According to DD-PBE0 on HSE06 geometries, Al on B's site next to a vacancy of N in h-BN [P63/mmc] (at the measured lattice, charge 0, spin 1/2, about C2 symmetry, nucleus: N with 2 B at 1.41 to 1.43 Å and 1 Al at 1.79 Å, 2.9 Å from the atom with the most spin, mean of 2 alike) has a ¹⁴N Fermi contact hyperfine constant of 2.81 MHz, a nitrogen-14 anisotropic hyperfine parameter (A∥ − a)/2 of 0.62 MHz, an e²Qq/h (¹⁴N) of -1.35 MHz and an atomic spin population (Voronoi partitioning) of 0.010 electrons.
At the TASK on r²SCAN geometries level, monoclinic β-Ga₂O₃ (C2/m) with 1.67% of the Ga atoms replaced by B (6.3×10²⁰ cm⁻³) (charge-neutral periodic doping, site bonded to 4 oxygen atoms, cell fixed to the undoped r2SCAN lattice, dopant site symmetry m, no spin-orbit interaction) (remark: not checked against measurements; another form is close in energy, and other methods may prefer it) shows a doping-induced valence band edge shift (aligned at the host cores) of 0.000 eV, a spectral weight retained by the valence band edge of 91 %, a B character of the VBM of 0.0 %, a shift of the conduction band minimum on doping, referenced to the host atomic cores of 0.018 eV, a band-unfolding weight of the CBM state of 99 % and a B share of the CB edge of 0.2 %.
According to binary-encounter-Bethe (BEB) theory on G0W0 levels//ωB97X-D3(BJ), gaseous TiCpMe2 (name: (cyclopentadienyl)dimethyltitanium) (remark: not checked against measurements) has a total electron impact ionisation cross-section at 8 eV of 0.0556 Å², a total electron impact ionisation cross-section at 10 eV of 0.657 Å², a total electron impact ionisation cross-section at 12 eV of 1.98 Å², a total electron impact ionisation cross-section at 15 eV of 4.65 Å², a total electron impact ionisation cross-section at 20 eV of 9.73 Å² and a total electron impact ionisation cross-section at 30 eV of 16.9 Å².
According to r2SCAN, a Zn atom (bonded to 4 O and 1 H; to 4 O without the defect; 1.90 Å from the defect) at an O vacancy with one H 2.7 Å away (charge -1; as H on metal; the missing O was bonded to 1 In and 3 Zn; the metals nearest to the vacant site are In at 1.4 Å, Zn at 2.2 Å, Zn at 2.4 Å, Zn at 3.0 Å and In at 3.2 Å) in amorphous InGaZnO₄ (remark: not checked against measurements; a learned potential made the glass; metals trap two of the electrons, and in HSE06 such forms are almost never as stable as charge +1; includes a lasting rearrangement of the glass; without the cell's charged background, about 0.2 eV higher per unit of positive charge; with the core hole its sign may differ) has an initial-state Zn 1s core-level binding energy shift relative to the Zn average in the defect-free film of -0.12 eV and a ΔE_B(Zn 1s, initial state) with respect to the same site in the defect-free cell of -0.16 eV.
According to r²SCAN+rVV10 with HSE06 band edges, W_Cd in ordered Mg₀.₇₅Cd₀.₂₅Te [#215] (ordered alloy, under the most favorable growth conditions for the defect, Δμ_W = 0 eV and Δμ_Cd = -0.86 eV relative to the elemental phases) (remark: not checked against measurements) has a formation energy at the VBM for charge state +2 of 1.38 eV, a formation energy at the VBM for charge state +1 of 2.37 eV, a formation energy at the VBM for charge state 0 of 4.49 eV, a formation energy at the VBM for charge state -1 of 6.47 eV, a formation energy at the VBM for charge state -2 of 9.70 eV and an energy of defect formation with the Fermi level at the gap centre of 3.75 eV.
At the HSE06 level, the Sc_Hf-F_O associate in ferroelectric orthorhombic hafnium oxide (charge -1, spin 1/2, on the O site with 3 Hf at a mean 2.10 Å, about C1 symmetry, nucleus: Sc with 6 O at 2.11 to 2.36 Å and 1 F at 2.14 Å, part of the defect, 3.89 Å from the atom with the most spin) (remark: not checked against measurements; this charge is never the stable one; the electron may be partly the host's own) shows a C_Q(⁴⁵Sc) of 13.5 MHz and an asymmetry parameter η of 0.37.
According to r2SCAN, zinc blende ZnO co-doped with 4.17% Na and 4.17% In on the cation sites (no applied stress, one SQS realization with cell contents Zn₄₄Na₂In₂O₄₈) (remark: not checked against measurements) has a cell parameter a of 4.588 Å.
According to HSE06 ΔSCF on r²SCAN+rVV10 geometries, a surface Zn atom (bonded to 3 O, and to O of the adsorbate; 1.3 Å below the adsorbate-free surface's top heavy atom; one of 2 alike) beside the adsorbed product of the step OH* + tBuOH → OtBu* + H2O on hydroxylated wurtzite ZnO(0001), with 5.6 bridging OH per nm² (coverage 0.92 per nm²) (remark: the slab has an unscreened polarization field; the slab's own field lowers the top's lines by roughly 0.2 eV against the substrate's; its calibration, in a metal, may not carry over; the product may have lower forms) has a Zn 2p3/2 binding energy (referenced to the vacuum level of the adsorbate-free surface, calibrated to one measured line) of 1024.37 eV.